Simulation summary

| Formula | Space group | Case | Theory | Remark | Result |
|---|---|---|---|---|---|
| Sr<sub>2</sub>FeO<sub>4</sub> | I4/mmm, No. 139 | transition: Curie | PBE+U linear response, Monte Carlo | - | linear-response Curie temperature T<sub>C</sub> 284 K |
| WFeB | Pnma | no spin | r²SCAN | - | formation energy -0.19 eV per atom |
| BaMn<sub>3</sub>O<sub>4</sub> | Pmn2<sub>1</sub>, No. 31 | transition: Curie | r²SCAN+U fit to orders | - | Curie-Weiss temperature from energy mapping -613 K |
| Na<sub>6</sub>Ni<sub>3</sub>Sn<sub>7</sub>O<sub>20</sub> | P-1, No. 2 | - | r²SCAN+U | the magnetic order is undecided | net magnetic moment μ 0.06 μB/atom |
| PN<sub>2</sub>H | P1, No. 1 | - | r²SCAN | - | net magnetic moment μ 0.00 μB/atom |
| Sr2CmTaO6 | P21/c | - | mBJ | - | calculated offset of the smallest direct gap above E<sub>g</sub> from the modified Becke–Johnson (mBJ) potential 0.00 eV |
| BaBe<sub>2</sub>(BO<sub>3</sub>)<sub>2</sub> | C2/m, No. 12 | - | AFQMC on cohesion (against r²SCAN) | - | change in cohesive energy on going from DFT to auxiliary-field QMC -0.10 eV per atom |
| AgRuO3 | R-3 | - | r²SCAN | - | largest atomic magnetic moment 1.34 μB; magnetisation μ<sub>0M</sub> 0.00 T; energetic preference for ferromagnetism over the lowest-lying alternative ordering -132 meV per magnetic atom |